DFT results

rhombohedral LaAlO3 (R-3c), vacancy of Al next to interstitial H, charge -2, C1 symmetry, atom: the defect's H, with 1 O and 4 La as neighbours; r²SCAN (remark: the structure changed as it relaxed); distance H···O (to the nearest acceptor that the O-H faces): 2.14 Å; distance O···O (to the nearest acceptor that the O-H faces): 2.8 Å; angle O-H···O (to the nearest acceptor that the O-H faces): 123 degrees
cubic yttrium oxide (Ia-3), nitrogen–hydrogen defect pair (N_O–H_i), C1-symmetric defect with net charge 0; HSE06 at r2SCAN's lattice; distance H···O (to the nearest acceptor that the defect's H faces): 2.183 Å; bond length N-H (at the defect): 1.030 Å